Simulation summary

formula, theory, remark, result, experiment
monolayer BiOBr on Bi(01-12), r2SCAN+rVV10 with HSE06 band edges, "this method failed a lab check: a barrier's change between two contacts, against spectra", electron barrier -0.268 eV; hole barrier 3.38 eV, -
fcc Au(110)/rhombohedral KHoS₂(101̄4), r2SCAN+rVV10 with HSE06 band edges, this method failed a lab check: a barrier's change between two metals on one substrate; 4f levels left out, electron barrier 1.10 eV; hole barrier 2.08 eV, -
Os contact on ZnS(110), r2SCAN with HSE06 band edges, this method failed a lab check: a barrier's change between two contacts on one III–V crystal; this method failed a lab check: a barrier's change between two nitrides or other such compounds on Si or Ge, electron barrier 1.18 eV; hole barrier 2.18 eV, -
TaN(112̄0) [P6̄2m]/tetragonal Ba₂ZrO₄(001), r2SCAN+rVV10 with HSE06 band edges, this method failed a lab check: a barrier's change between two metals on one substrate, electron barrier 3.66 eV; hole barrier 0.947 eV, -
hexagonal C(0001)/triclinic Te₃SeO₈(001), r2SCAN+rVV10 with HSE06 band edges, this method failed a lab check: a barrier's change between two metals on one substrate, electron barrier 1.45 eV; hole barrier 2.46 eV, -
Cu(001) on K-ended KMgF₃(001), r2SCAN+rVV10 with HSE06 band edges, -, electron barrier 5.53 eV, -
P63/mmc Mg(0001) on R-3m BaTiF6(11-20), r2SCAN+rVV10 with HSE06 band edges, this method failed a lab check: a barrier's change between two metals on one substrate, electron barrier 0.513 eV; hole barrier 6.12 eV, -
P63/mmc Hf(10-10) on Pmc21 AlGaN2(010) [wurtzite (10-10)], r2SCAN+rVV10 with HSE06 band edges, this method failed a lab check: a barrier's change between two metals on one substrate, electron barrier 1.99 eV; hole barrier 2.40 eV, -
Fm-3m NdTe(100) on P21/c NdS2(100), r2SCAN+rVV10 with HSE06 band edges, this method failed a lab check: a barrier's change between two metals on one substrate; 4f levels left out, electron barrier -0.531 eV; hole barrier 1.55 eV, -
hexagonal Mg(101̄1)/tetragonal FeF₂(101), r2SCAN+rVV10 with HSE06 band edges, this method failed a lab check: a barrier's change between two metals on one substrate, electron barrier 1.76 eV; hole barrier 1.95 eV, -
Cr(110) on ZnO(101̄0), r2SCAN+rVV10 with HSE06 band edges, -, electron barrier -0.211 eV, -
"fcc Al(111)/wurtzite-derived Mg₂PN₃(100), coincidence cell 2", r2SCAN+rVV10 with HSE06 band edges, this method failed a lab check: a barrier's change between two metals on one substrate, electron barrier 1.99 eV; hole barrier 3.16 eV, -
bcc Ta(110)/sillenite Bi₁₂SiO₂₀(110), r2SCAN+rVV10 with HSE06 band edges, this method failed a lab check: a barrier's change between two metals on one substrate, electron barrier 1.56 eV; hole barrier 1.81 eV, -
Fm-3m Al(111) on Fm-3m PbF2(111), r2SCAN+rVV10 with HSE06 band edges, this method failed a lab check: a barrier's change between two metals on one substrate, electron barrier 1.43 eV; hole barrier 4.00 eV, -
Y contact on InGaP₂(001), r2SCAN with HSE06 band edges, this method failed a lab check: a barrier's change between two contacts on one III–V crystal; this method failed a lab check: a barrier's change between two nitrides or other such compounds on Si or Ge, electron barrier 0.150 eV; hole barrier 1.58 eV, -
Ru contact on InAlAs₂(110), r2SCAN with HSE06 band edges, this method failed a lab check: a barrier's change between two contacts on one III–V crystal; this method failed a lab check: a barrier's change between two nitrides or other such compounds on Si or Ge, electron barrier 0.247 eV; hole barrier 1.11 eV, -
Sb(0001) on tetragonal zirconia-type HfO₂(101), r2SCAN+rVV10 with HSE06 band edges, -, electron barrier 2.62 eV, -
ReSi contact on Ge(111), r2SCAN with HSE06 band edges, -, electron barrier 0.631 eV; hole barrier 0.0218 eV, -
amorphous Si₀.₆Sn₀.₄O₂/GaN heterojunction, r2SCAN with hybrid band edges, a learned potential made the glass; this method failed a lab check: barrier for electrons, electron barrier 0.167 eV, -
tetragonal SrGa₄(103)/anti-PbCl2-type Cs₂S(101), r2SCAN+rVV10 with HSE06 band edges, this method failed a lab check: a barrier's change between two metals on one substrate, electron barrier 1.91 eV; hole barrier 1.31 eV, -
Pnnm Zr2Se(010) on F-43m BN(110), r2SCAN+rVV10 with HSE06 band edges, this method failed a lab check: a barrier's change between two metals on one substrate, electron barrier 2.94 eV; hole barrier 2.85 eV, -
hexagonal Hf₂S(0001)/tetragonal ZnP₂(001), r2SCAN+rVV10 with HSE06 band edges, this method failed a lab check: a barrier's change between two metals on one substrate, electron barrier 0.740 eV; hole barrier 1.39 eV, -
Fm-3m Rh(100) on I41/amd TiO2(112), r2SCAN+rVV10 with HSE06 band edges, this method failed a lab check: a barrier's change between two metals on one substrate, electron barrier 0.438 eV; hole barrier 3.15 eV, "Rh on TiO2 (rutile): Schottky barrier for electrons 0.6 eV (n-type, in air)"
cubic TiC(100)/hexagonal CdSe(101̄0), r2SCAN+rVV10 with HSE06 band edges, this method failed a lab check: a barrier's change between two metals on one substrate, electron barrier 0.109 eV; hole barrier 1.35 eV, -